| Formula | Space group | Functional | Result |
|---|---|---|---|
| In2Sn2Te3 | R-3m | vdW-DF-cx | heat of formation -0.2 eV per atom |
| SrIn2AsP | P63mc | HSE06 hybrid DFT | computed band-gap energy 0.7 eV |
| PdPtSi | P-62m | r2SCAN meta-GGA | bulk modulus 212 GPa |
| Zr3Mo3SiC5 | R3m | r2SCAN with the coupling to phonons | Sommerfeld constant γ from r2SCAN 13.97 mJ/(mol K²) |